Simulation summary

1. gas-phase reaction InCl2(NH2) → InCl2 + NH2: a collision-limit estimate on r2SCAN-D4//PBE0-D3(BJ) (remark: not checked against measurements) log10(k∞,max/s⁻¹) at 200 °C -11.4, log10(k∞,max/s⁻¹) at 300 °C -6.3, log10(k∞,max/s⁻¹) at 400 °C -2.8
2. gaseous 1,2,4-triazole, C atom (bonded to H and 2 N; C-N 1.32 to 1.36 Å), free molecule: RPBE ΔSCF on r2SCAN+rVV10 geometries carbon 1s ionisation energy referred to the vacuum level and calibrated against one measured line 291.97 eV, shift in C 1s core ionisation energy relative to carbon attached to 4 H in CH$_{4}$ gas 1.13 eV
3. isolated slab with 6 metal-atom layers built from bulk P42/nmc Hf$_{0.5}$Zr$_{0.5}$O$_{2}$ in the (001) orientation, indexed on a 3.6 × 3.6 × 5.2 Å cell, Hf and Zr in alternate planes, at +1.5% biaxial strain, bare, held to its symmetry: r2SCAN+rVV10 (remark: not checked against measurements; keeps its phase only while its symmetry is held) CN_eff (cation layer 1 from the surface, two-face average) 4.7, CN_eff (cation layer 2 from the surface, two-face average) 5.7, CN_eff (cation layer 3 from the surface, two-face average) 6.2
4. hydrogen interstitial (H_i) in a-InGaZnO$_{4}$ quenched at a rate of 3 K/ps, averaged over sites: HISS (remark: a learned potential made the glass; not checked against measurements; some of its traps are shallow in r2SCAN, and may ionise in a larger cell) energy of a hydroxyl with two nearby trapped electrons relative to the hydride in charge state -1 -0.13 eV
5. dissociation of adsorbed Ir(CH$_{2}$CHCH$_{2}$)$_{2}$ into adsorbed Ir(CH$_{2}$CHCH$_{2}$)(CH$_{2}$CCH$_{2}$) and H on Ir(111): rev-vdW-DF2 (remark: this method missed its lab check; the barrier may be far too high, as the path may not begin at the reactant's lowest pose) activation barrier relative to the adsorbed reactant 0.50 eV
6. gas-phase reaction Pd(PF3)2 → Pd(PF3) + PF3: PBE0-D3(BJ) (remark: not checked against measurements) bond-breaking enthalpy at 298 K 127.0 kJ/mol, entropy of reaction at 298 K and 1 bar 141 J/(mol K)
7. isolated neutral Sc–Mn atom pair, lowest-lying state found, unrestricted orbitals: scalar-relativistic LDA (remark: unlike r2SCAN's) number of spin-up minus spin-down electrons with the atoms 1.3 Å apart 0.00, number of spin-up minus spin-down electrons with the atoms 1.4 Å apart 0.00
8. hydroxylated monoclinic HfO$_{2}$ (001) surface with 7.6 bridging OH/nm², after uptake of 3.8 HCl/nm², 1.05 nm² surface cell: r2SCAN+rVV10 modification-induced vacuum level shift, measured against the potential deep inside the slab 1.19 eV
9. vacuum-separated ZrO$_{2}$ (010) slab containing 6 cation planes and constructed from the non-centrosymmetric orthorhombic structure (space group Pca2_1), polar axis ∥ c, double-sided HCl adsorption at 2 per 27 Å² per face: one-shot HSE06 on r2SCAN+rVV10 orbitals and geometries (remark: not checked against measurements; sensitive to the arrangement of H) ionisation energy change ΔIE from the bare film (bulk band-edge reference, two-face average) 1.08 eV
10. N$_{2}$/Rh(211) adsorption system: r2SCAN+rVV10//rev-vdW-DF2 (remark: the same calculation in rev-vdW-DF2 missed its lab check on binding energies; the slab's lower magnetic state isn't used) harmonic ΔG$_{ads}$ at 200 °C, 10 Pa 0.13 eV, harmonic ΔG$_{ads}$ at 300 °C, 10 Pa 0.34 eV, harmonic ΔG$_{ads}$ at 400 °C, 10 Pa 0.55 eV
11. N-doped amorphous In-Ga-O (one N_O, In:Ga = 1:2), O site with d(O–Ga) = 1.83 Å and d(O–In) = 2.06, 2.15 Å in the defect-free cell: r²SCAN (remark: a learned potential made the glass; not checked against measurements, and a related check on crystals missed; one site in one model) reaction energy for filling the oxygen vacancy with ½N$_{2}$ (charge state 0 → -1, Fermi level at the CBM, negative if favorable) -0.11 eV, reaction energy for filling the oxygen vacancy with ½N$_{2}$ (charge state +2 → -1, Fermi level at the CBM, negative if favorable) 0.00 eV
12. clean Cu(111), O atom (bonded to H, and to 3 Cu of the surface) of intact adsorbed OH, adsorbed at an areal density of 1.14/nm²: r2SCAN ΔSCF on r2SCAN+rVV10 geometries E$_{B}$(O 1s) (E$_{F}$ = 0, calibrated to one experimental line) 531.16 eV